1. MgPdAu₂ (I-4m2): r2SCAN volume-normalized absorption cross section of a small nanosphere in water (400–700 nm) 23 μm²/μm³, volume-normalized absorption cross section of a small nanosphere in water (700–1350 nm) 4.2 μm²/μm³
2. Nb4Ru5Ir4 (I4/m): r2SCAN volume-normalized absorption cross section of a small nanosphere in water (400–700 nm) 7.4 μm²/μm³, volume-normalized absorption cross section of a small nanosphere in water (700–1350 nm) 2.7 μm²/μm³
3. Ni₃PtGa₄ (R3): r2SCAN volume-normalized absorption cross section of a small nanosphere in water (400–700 nm) 13 μm²/μm³, volume-normalized absorption cross section of a small nanosphere in water (700–1350 nm) 4.7 μm²/μm³
4. AgNiF₄ (Cmmm): r2SCAN+U volume-normalized absorption cross section of a small nanosphere in water (400–700 nm) 12 μm²/μm³, volume-normalized absorption cross section of a small nanosphere in water (700–1350 nm) 6.1 μm²/μm³
5. SrAgIn4 (Cmcm): r2SCAN volume-normalized absorption cross section of a small nanosphere in water (400–700 nm) 13 μm²/μm³, volume-normalized absorption cross section of a small nanosphere in water (700–1350 nm) 2.8 μm²/μm³
6. Mo₃NiB₃ (Cmcm): r2SCAN volume-normalized absorption cross section of a small nanosphere in water (400–700 nm) 12 μm²/μm³, volume-normalized absorption cross section of a small nanosphere in water (700–1350 nm) 3.8 μm²/μm³
7. Ag6Al5 (P-1): r2SCAN volume-normalized absorption cross section of a small nanosphere in water (400–700 nm) 13 μm²/μm³, volume-normalized absorption cross section of a small nanosphere in water (700–1350 nm) 2.5 μm²/μm³
8. SrAg6Zn6 (Immm): r2SCAN volume-normalized absorption cross section of a small nanosphere in water (400–700 nm) 18 μm²/μm³, volume-normalized absorption cross section of a small nanosphere in water (700–1350 nm) 2.3 μm²/μm³
9. HfIr (P2₁/m): r2SCAN volume-normalized absorption cross section of a small nanosphere in water (400–700 nm) 13 μm²/μm³, volume-normalized absorption cross section of a small nanosphere in water (700–1350 nm) 4.8 μm²/μm³
10. LaNiAl₁₁ (C2/m): r2SCAN volume-normalized absorption cross section of a small nanosphere in water (400–700 nm) 8.5 μm²/μm³, volume-normalized absorption cross section of a small nanosphere in water (700–1350 nm) 1.9 μm²/μm³
11. ZrCu₂As₂ (P-3m1): r2SCAN volume-normalized absorption cross section of a small nanosphere in water (400–700 nm) 11 μm²/μm³, volume-normalized absorption cross section of a small nanosphere in water (700–1350 nm) 5.5 μm²/μm³
12. NiInGa₂ (Cmcm): r2SCAN volume-normalized absorption cross section of a small nanosphere in water (400–700 nm) 9.9 μm²/μm³, volume-normalized absorption cross section of a small nanosphere in water (700–1350 nm) 3.0 μm²/μm³
13. HfRuB4 (Cmmm): r2SCAN volume-normalized absorption cross section of a small nanosphere in water (400–700 nm) 12 μm²/μm³, volume-normalized absorption cross section of a small nanosphere in water (700–1350 nm) 5.2 μm²/μm³
14. Y₂CO (R-3m): r2SCAN volume-normalized absorption cross section of a small nanosphere in water (400–700 nm) 14 μm²/μm³, volume-normalized absorption cross section of a small nanosphere in water (700–1350 nm) 5.6 μm²/μm³
15. Au2NiAl (P4mm): r2SCAN volume-normalized absorption cross section of a small nanosphere in water (400–700 nm) 23 μm²/μm³, volume-normalized absorption cross section of a small nanosphere in water (700–1350 nm) 4.3 μm²/μm³
16. Ba₂Pd₄ZnIn₃ (P-4m2): r2SCAN volume-normalized absorption cross section of a small nanosphere in water (400–700 nm) 32 μm²/μm³, volume-normalized absorption cross section of a small nanosphere in water (700–1350 nm) 5.1 μm²/μm³
17. YSc₂S (R3m): r2SCAN volume-normalized absorption cross section of a small nanosphere in water (400–700 nm) 25 μm²/μm³, volume-normalized absorption cross section of a small nanosphere in water (700–1350 nm) 5.8 μm²/μm³
18. LuNi₄P₂ (P4₂/mnm): r2SCAN volume-normalized absorption cross section of a small nanosphere in water (400–700 nm) 21 μm²/μm³, volume-normalized absorption cross section of a small nanosphere in water (700–1350 nm) 6.3 μm²/μm³
19. Y₆GeP₂Se₃ (C2/m): r2SCAN volume-normalized absorption cross section of a small nanosphere in water (400–700 nm) 13 μm²/μm³, volume-normalized absorption cross section of a small nanosphere in water (700–1350 nm) 15 μm²/μm³
20. Ta8Al7 (P42/mnm): r2SCAN volume-normalized absorption cross section of a small nanosphere in water (400–700 nm) 12 μm²/μm³, volume-normalized absorption cross section of a small nanosphere in water (700–1350 nm) 3.9 μm²/μm³
21. MgNi₄Al₈ (I4/mmm): r2SCAN volume-normalized absorption cross section of a small nanosphere in water (400–700 nm) 12 μm²/μm³, volume-normalized absorption cross section of a small nanosphere in water (700–1350 nm) 5.1 μm²/μm³
22. Zr₂PdN (Cmcm): r2SCAN volume-normalized absorption cross section of a small nanosphere in water (400–700 nm) 17 μm²/μm³, volume-normalized absorption cross section of a small nanosphere in water (700–1350 nm) 5.4 μm²/μm³
23. ScAsTe (P4/nmm): r2SCAN volume-normalized absorption cross section of a small nanosphere in water (400–700 nm) 15 μm²/μm³, volume-normalized absorption cross section of a small nanosphere in water (700–1350 nm) 7.4 μm²/μm³
24. AgZnAl (P3m1): r2SCAN volume-normalized absorption cross section of a small nanosphere in water (400–700 nm) 6.8 μm²/μm³, volume-normalized absorption cross section of a small nanosphere in water (700–1350 nm) 1.7 μm²/μm³
25. Ti₂Rh₅Si (Pbam): r2SCAN volume-normalized absorption cross section of a small nanosphere in water (400–700 nm) 6.6 μm²/μm³, volume-normalized absorption cross section of a small nanosphere in water (700–1350 nm) 3.1 μm²/μm³
26. Ba₄BiSn₃O₁₂ (Im-3m): r2SCAN volume-normalized absorption cross section of a small nanosphere in water (400–700 nm) 4.9 μm²/μm³, volume-normalized absorption cross section of a small nanosphere in water (700–1350 nm) 0.82 μm²/μm³
27. LaMg₆In₂ (P4/mmm): r2SCAN volume-normalized absorption cross section of a small nanosphere in water (400–700 nm) 11 μm²/μm³, volume-normalized absorption cross section of a small nanosphere in water (700–1350 nm) 3.2 μm²/μm³
28. Rh₄In₃Ga (P4/mmm): r2SCAN volume-normalized absorption cross section of a small nanosphere in water (400–700 nm) 19 μm²/μm³, volume-normalized absorption cross section of a small nanosphere in water (700–1350 nm) 6.3 μm²/μm³
29. Ta6IrSn (Pm-3): r2SCAN volume-normalized absorption cross section of a small nanosphere in water (400–700 nm) 11 μm²/μm³, volume-normalized absorption cross section of a small nanosphere in water (700–1350 nm) 3.0 μm²/μm³
30. Sr₃PdSn₃Ge₂ (P-62m): r2SCAN volume-normalized absorption cross section of a small nanosphere in water (400–700 nm) 16 μm²/μm³, volume-normalized absorption cross section of a small nanosphere in water (700–1350 nm) 5.9 μm²/μm³
31. RuIrO₄ (Cmmm): r2SCAN volume-normalized absorption cross section of a small nanosphere in water (400–700 nm) 19 μm²/μm³, volume-normalized absorption cross section of a small nanosphere in water (700–1350 nm) 13 μm²/μm³
32. Y₂AuAl₆Si₄ (R-3m): r2SCAN volume-normalized absorption cross section of a small nanosphere in water (400–700 nm) 12 μm²/μm³, volume-normalized absorption cross section of a small nanosphere in water (700–1350 nm) 6.4 μm²/μm³